[HSE06] Ti2NbNi3Cu3Al3 (Imm2), at 20 GPa: mean density of states in a window of roughly ±0.4 eV centred on EF = 0.200 states/eV per atom